Computed values

Q: What does r2SCAN+rVV10 give for the reaction SiHCl3(g) → SiCl3* + H* (dissociative adsorption) at the two atoms of one dimer (bare Ge and bare Ge) on otherwise H-terminated Ge(001)-(2×1) (2.56 nm² simulation cell)?
A: The d(Si-Ge) of the new bond, product is 2.37 Å and the d(H-Ge) of the new bond, product is 1.54 Å.